Formula & Symmetry & Functional & Calculated band-gap energy [eV] \\
\hline
Ca3O8Zn5 & P3m1, trigonal & HSE06 & 2.68 \\